Compound	Symmetry	Case	Method	Remark	Result
RbSrSb	P4/nmm	-	DD-RSH-CAM with spin-orbit coupling	-	computed smallest vertical gap relative to the band gap Eg, both from DD-RSH-CAM 0.00 eV
BaYb2SiO5	I4/mcm	-	r2SCAN	-	ρ 8.05 g/cm^3; formation energy ΔEcp relative to the most competing phases 107 meV per atom; cohesive energy per atom 5.93 eV/atom
Mn2F5	P-1, triclinic	temperature: 300	Boltzmann equation in PET-OMat, on a structure that the potential relaxed and DFT didn't	without scattering by spins	orientationally averaged κph at room temperature from the BTE with MLIP force constants 2.03 W/mK; maximum directional lattice thermal conductivity κ_lat at room temperature (BTE with MLIP force constants) 3.21 W/mK; phonon thermal conductivity κph in the direction where it is lowest, from the Boltzmann equation with an ML potential at room temperature 1.10 W/mK; Tr(κL)/3 of the isotope-pure crystal at room temperature from the phonon Boltzmann equation with an ML interatomic potential 2.03 W/mK; κ_lat (a axis, 300 K, MLIP-BTE) 2.63 W/mK; MLIP-BTE κl ∥ b at room temperature 2.30 W/mK
NaCuTiS3	Pnma	-	DD-r2SCANH with spin-orbit coupling	-	DD-r2SCANH minimum direct gap minus fundamental gap 0.01 eV